compound, space group, system, functional, remark, result
(0 1 0) SnPd2Ca surface, Pmmn, 10.2 Å thick film, r2SCAN meta-GGA, -, workfunction 3.89 eV
SnZn4GeSi2As8, P1, -, r2SCAN meta-GGA, -, avg. distance from Sn to its 4 NNs 2.594 Å
Ba2SrMgO, P4/mmm, "K substituting for Ba, 1 in 12", r2SCAN+rVV10, -, electronic DOS in a window of about ±0.4 eV centered on the Fermi energy 0.721 states/eV per atom
Cu3Nb2O8, P-1, "(001) surface, 17.3 Å film", MACE-MPA-0 (machine-learned potential), not the ground state, surface formation energy 0.70 J/m²